- Tl2SrV3F12 in C2/m: r²SCAN+U spin polarisation of current 100 %
- Rb₂Cu₃ZnF₁₂ in R3̄m: r2SCAN spin polarisation of current -61 %